Simulation summary

monoclinic ZrO2, F dopant on an O site next to the F interstitial, charge -1, spin 1/2, on the O site with 3 Zr at a mean 2.09 Å, about C1 symmetry, nucleus: Zr with 6 O at 2.13 to 2.30 Å and 2 F at 2.31 to 2.52 Å, with the most spin by HSE06 (remark: hardly checked against measurements for such a metal; much of the isotropic part may be the PAW potential's error; the isotropic part is numerically unsure by about 3 MHz; the orbital term is left out, and may be large; the isotropic part lacks core polarization) → isotropic ⁹¹Zr hyperfine coupling a 100 MHz
ordered Hf0.5Zr0.5O2 (space group Pc), Mg dopant on a Hf site next to an O vacancy defect, polar orthorhombic phase, Hf and Zr in alternate (001) planes, charge +1, spin 1/2, on the O site with 2 Hf and 1 Zr at a mean 2.11 Å, about C1 symmetry, nucleus: Zr with 7 O at 2.10 to 2.22 Å, 2.15 Å from the atom with the most spin by r2SCAN on HSE06 geometries (remark: this charge is never the stable one; the isotropic part is numerically unsure by about 3 MHz; the isotropic part lacks core polarization; in a test radical the isotropic part was over 25% off the all-electron value) → isotropic ⁹¹Zr hyperfine coupling a 12.0 MHz